1. cubic Mn6Hf2B in #225: PBEsol volume 12.5 Å³ per atom